Computed values

HSE06 on r²SCAN geometries gives a Ga atom (bonded to 5 O; 3.76 Å from the defect) at an O vacancy holding one H (charge +1; as H on metal; the missing O was bonded to 1 Ga and 3 Zn; nearest metals Ga at 1.9 Å, Zn at 2.1 Å, Zn at 2.7 Å, Zn at 3.3 Å and Zn at 3.4 Å) in low-density amorphous structure of InGaZnO4 at 5.53 grams per cubic centimetre (remark: such values missed their lab check; a learned potential made the glass) a ⁷¹Ga quadrupolar coupling constant C_Q of -11.4 MHz.

r²SCAN with semicore states gives a Ga atom (bonded to 5 O at 1.81 to 2.03 Å) in glassy Ga2O3 (defect-free, quenched sample 1) (remark: such values missed their lab check; a learned potential made the glass; the sign means little, as η is near 1) a ⁷¹Ga quadrupolar coupling constant C_Q of -10.7 MHz.